Computed values

The reaction [C2H3O2]* + Hf(MeCp)2Me2 → Me* + [C2H3O2]Hf(MeCp)2Me* (Hf(MeCp)2Me2 = dimethylbis(methylcyclopentadienyl)hafnium) at a full inhibitor layer of acetic acid (bound by AcOH → C2H3O2* + ½ H2; 7.4 per nm²), less one molecule per cell, on clean W(110) surface (at a gas pressure of 10 Pa, in a 1.48 nm² simulation cell) was studied in transition-state theory on rev-vdW-DF2//r²SCAN+rVV10 (remark: not checked against measurements; from a constrained structure, not a true saddle; its electronic state is in doubt; the final products' energy is unknown; with estimated vibrations), where its log10 of the net rate per site in s⁻¹, ignoring competing reactions (150 °C) equals -50.0, its log10 of the net rate per site in s⁻¹, ignoring competing reactions (250 °C) equals -41.0 and its log10 of the net rate per site in s⁻¹, ignoring competing reactions (350 °C) equals -35.0. The reaction HfCl4 → HfCl3* + Cl* at a full inhibitor layer of (dimethylamino)trimethylsilane (bound by SiMe3(NMe2) → SiMe3(NMe2)*; 0.9 per nm²) on amorphous Al2O3 surface with 7.2 F atoms per nm² (at a gas pressure of 10 Pa, in a 1.11 nm² simulation cell) was studied in transition-state theory on HSE06-D3(BJ)//r²SCAN+rVV10 (remark: not checked against measurements; from a constrained structure, not a true saddle; one patch of a glass that a learned potential made; the product can fall back, so it assumes a further step that takes 1 s; the slab has a lower form; with estimated vibrations), where its log10 of the net rate per site in s⁻¹, ignoring competing reactions (150 °C) equals -1.2, its log10 of the net rate per site in s⁻¹, ignoring competing reactions (250 °C) equals -1.2 and its log10 of the net rate per site in s⁻¹, ignoring competing reactions (350 °C) equals -2.9. Within transition-state theory on rev-vdW-DF2//r²SCAN+rVV10, the reaction Ru(EtCp)(NC4H4) → Ru(EtCp)* + NC4H4* (Ru(EtCp)(NC4H4) = (ethylcyclopentadienyl)(pyrrolyl)ruthenium) at a full inhibitor layer of acetylacetone (enol) (bound by Hacac → C5H7O2* + ½ H2; 3.4 per nm²) on clean TiN(100) surface (at a gas pressure of 10 Pa, in a 1.78 nm² simulation cell) (remark: not checked against measurements; a surface atom is drawn up, over an unknown barrier; from a constrained structure, not a true saddle; its electronic state is in doubt; the final products' energy is unknown; with estimated vibrations) is found to have a log10 of the net rate per site in s⁻¹, ignoring competing reactions (150 °C) of -76.9, a log10 of the net rate per site in s⁻¹, ignoring competing reactions (250 °C) of -62.4 and a log10 of the net rate per site in s⁻¹, ignoring competing reactions (350 °C) of -52.6. The reaction O-H* + HfCp(NMe2)3 → O-Hf(C5H5)(NMe2)2* + HNMe2 (HfCp(NMe2)3 = (cyclopentadienyl)tris(dimethylamido)hafnium) at a full inhibitor layer of (dimethylamino)dimethyl(octyl)silane (bound by SiMe2(nOct)(NMe2) + H* → SiC10H23* + C2H7N; 2.8 per nm²), less one molecule per cell, on OH-terminated amorphous SiO2 (4.1 OH nm⁻²) (at a gas pressure of 10 Pa, in a 1.45 nm² simulation cell) was studied in transition-state theory on ωB97M-V//r²SCAN+rVV10 (remark: not checked against measurements; an unconfirmed saddle; one patch of a glass that a learned potential made; the reference layer relaxed to a lower form; the separated products may be too high; the slab has a lower form; with estimated vibrations), where its log10 of the net rate per site in s⁻¹, ignoring competing reactions (150 °C) equals -5.1, its log10 of the net rate per site in s⁻¹, ignoring competing reactions (250 °C) equals -5.3 and its log10 of the net rate per site in s⁻¹, ignoring competing reactions (350 °C) equals -5.4.